{"compound": "non-crystalline HfO2 carrying 6.7 OH per nm² of surface", "system": "surface Hf atom (bonded to 6 O, and to C of the adsorbate; 3.1 Å below the adsorbate-free surface's top heavy atom; one of 2 alike) beside intact adsorbed CH2, coverage 0.84 per nm²", "method": "PBEsol ΔSCF on r2SCAN+rVV10 geometries", "remark": "its lab check passed, but had no case like this; one small patch, and a learned potential made the glass; at best metastable, as a reacted form is lower; a bond of the surface opens; less sure for a transition metal in a compound", "core-level Hf 4f7/2 binding-energy shift (relative to the substrate's own line) [eV]": 0.15}